Computed values

compound; symmetry; system; functional; remark; result
BaAuCd3; I4mm; -; MS0; -; DOS within ~0.2 eV of E_F 0.583 states/eV per atom
Pb4STe3; R-3m; -; SCAN; -; mean atomic volume 32.1 Å^3/atom
CaPtAl; P-62m; -; vdW-DF3-opt1; -; DOS within ~0.2 eV of E_F 0.477 states/eV per atom
Zr₂HfSiO₈; I-42m; at 20 GPa; r2SCAN meta-GGA; without LO-TO splitting; highest phonon wavenumber at q = 0 (without LO–TO splitting) 914 1/cm